NaF(100)/PbTe(100) interface / r²SCAN+rVV10 with HSE06 band edges / VBO (NaF relative to PbTe) -4.53 eV / CBO (NaF relative to PbTe) 3.92 eV
SrO(100)/BaTe(100) interface / r²SCAN+rVV10 with HSE06 band edges / VBO (SrO relative to BaTe) -1.18 eV / CBO (SrO relative to BaTe) 1.55 eV
WSe2(0001) covered by MgF2(101) / r²SCAN+rVV10 / work of separation (WoS) 0.284 J/m^2 / shortest nearest-neighbor distance across the interface 3.07 Å / interface dipole 0.260 eV
In2O3(100) contacted by PdCoO2(0001), fit 2 / r²SCAN+rVV10 with HSE06 band edges (remark: this method failed a lab check: a barrier's change between two metals on one substrate) / n-type Schottky barrier height -0.0224 eV / p-type Schottky barrier height 2.63 eV